We ran transition-state theory on r2SCAN+rVV10 on the reaction AlCl3 → AlCl2* + Cl* at a full inhibitor layer of butanethiol (bound by BuSH → C4H9S* + ½ H2; 6.1 per nm²) on bare W(110) slab (1.48 nm² cell, gas at 10 Pa) (remark: not checked against measurements; from a constrained structure, not a true saddle; the inhibitors move aside, over an unknown barrier; the top may be a constrained point on the way into the layer; with estimated vibrations) and found that its Arrhenius activation energy for reaction from the adsorbed state (250 °C) is 2.84 eV, its log10 of the pre-exponential factor for the reaction from the adsorbed state in s⁻¹ at 250 °C is 12.8, its decadic logarithm of the rate coefficient in s⁻¹ for reaction out of the adsorbed state at 250 °C is -14.5, its log10 of the rate constant of the reverse reaction in s⁻¹ at 250 °C is -8.7 and its log10 γ (γ = reaction probability per collision) at 250 °C is -27.5.

When the reaction O-H* + GaCl3 → O-GaCl2* + HCl at a full inhibitor layer of (dimethylamino)trimethylsilane (bound by SiMe3(NMe2) + H* → SiC3H9* + C2H7N; 2.8 per nm²), less one molecule per cell, on non-crystalline SiO₂ with 4.1 surface OH groups per square nanometer (1.45 nm² cell) is calculated with ωB97M-V//r2SCAN+rVV10 (remark: not checked against measurements; one patch of a glass that a learned potential made; the slab has a lower form), the ΔE_TS (vs. separated reactants) is -0.18 eV, the activation energy from the adsorbed state is 0.91 eV, the inhibitor-induced shift in transition-state energy (inhibited minus uninhibited surface, each at its best site) is 0.19 eV, the energy of the adsorbed products relative to the separated reactants is -0.61 eV and the reaction energy including product desorption, relative to the separated reactants is -0.22 eV.